{"formula": "monoclinic WRuNi2Si5", "sg": "C2", "xc": "r2SCAN-L", "theoretical E_gap [eV]": 0.0}
{"formula": "orthorhombic KZrF5", "sg": "Immm", "case": "(100) slab, 10.4 Å slab", "xc": "r2SCAN-L", "theoretical E_gap [eV]": 5.9}
{"formula": "AuAl2", "case": "(311) thin film, t ≈ 13 Å, outermost Al atoms replaced with Sn", "xc": "PBEsol", "theoretical E_gap [eV]": 0.0}
{"formula": "monoclinic Mg3Cd2BeS3Te3", "sg": "Cm", "xc": "PBEsol", "theoretical E_gap [eV]": 1.4}
{"formula": "orthorhombic VSe", "sg": "Pnma", "xc": "LDA", "theoretical E_gap [eV]": 0.0}
{"formula": "ZrTiCoPd", "case": "(110) thin film, slab thickness of about 8 Å, indexed in the ordered cell, Co atoms nearest the surface replaced with Ir", "xc": "r²SCAN", "theoretical E_gap [eV]": 0.0}
{"formula": "tetragonal LaNi2SnP", "sg": "P4/nmm", "case": "(100) slab, 10.6 Å slab", "xc": "HSEsol", "theoretical E_gap [eV]": 0.0}
{"formula": "Ag2Cu3", "sg": "P4/mmm", "case": "(100) surface, 4.2 Å film", "xc": "HISS", "theoretical E_gap [eV]": 0.0}
{"formula": "tetragonal Co2B", "sg": "I4/mcm", "experiment": "band gap = 0 eV (a metal, no gap)", "xc": "HSE06", "theoretical E_gap [eV]": 0.0}
{"formula": "Zr3Mn3Ge2Si", "case": "(10-10) thin film, slab thickness of about 11 Å, indexed in the ordered cell, Ge atoms nearest the surface replaced with Ga", "xc": "PBEsol", "theoretical E_gap [eV]": 0.0}
{"formula": "tetragonal Ta4Mn", "sg": "I4/m", "case": "(110) slab, 10.2 Å slab", "xc": "HSE06", "theoretical E_gap [eV]": 0.0}
{"formula": "tetragonal Hf5Pd3", "sg": "P4/mmm", "xc": "r²SCAN", "theoretical E_gap [eV]": 0.0}
{"formula": "orthorhombic Na2PtSe2", "sg": "Cmc21", "case": "(100) slab, 3.7 Å slab", "xc": "r2SCAN-L", "theoretical E_gap [eV]": 1.1}
{"formula": "TaWAu", "case": "(100) thin film, t ≈ 8 Å, outermost Au atoms replaced with Cu", "xc": "HSE06", "theoretical E_gap [eV]": 0.0}
{"formula": "orthorhombic Ti4Fe2As3", "sg": "Amm2", "case": "(010) slab, 5.5 Å slab", "xc": "r²SCAN", "remark": "doubtful", "theoretical E_gap [eV]": 0.0}
{"formula": "monoclinic ordered Cd0.5Hg0.5Se", "sg": "Cm", "case": "(010) slab, 6.5 Å slab", "xc": "HSE06", "theoretical E_gap [eV]": 1.8}
{"formula": "monoclinic ordered AlP0.8Sb0.2", "sg": "Cm", "case": "(010) slab, 4.0 Å slab", "xc": "HSE06", "theoretical E_gap [eV]": 2.7}
{"formula": "orthorhombic CaGa2Al", "sg": "Pnma", "case": "(001) slab, 5.6 Å slab", "xc": "r²SCAN", "theoretical E_gap [eV]": 0.0}
{"formula": "SnS", "sg": "P212121", "case": "(010) surface, 14.8 Å film", "experiment": "bulk SnS (orthorhombic, Pnma): band gap = 1.1 eV (approximate)", "xc": "HISS", "theoretical E_gap [eV]": 1.8}
{"formula": "monoclinic Tl2RuCl2Br4", "sg": "C2/m", "xc": "r2SCAN-L", "theoretical E_gap [eV]": 0.0}
{"formula": "tetragonal B4CO4", "sg": "I-4", "case": "(110) slab, 16.1 Å slab", "xc": "r2SCAN+D4", "theoretical E_gap [eV]": 4.8}
{"formula": "tetragonal Ir3ZnGa2", "sg": "P4/mmm", "case": "(110) slab, 8.5 Å slab", "xc": "HSE06", "theoretical E_gap [eV]": 0.0}
{"formula": "orthorhombic Zr3SiN", "sg": "Cmcm", "xc": "LDA", "theoretical E_gap [eV]": 0.0}
{"formula": "TiTaWAl", "case": "(110) film, about 12 Å thick", "xc": "HSE06", "theoretical E_gap [eV]": 0.0}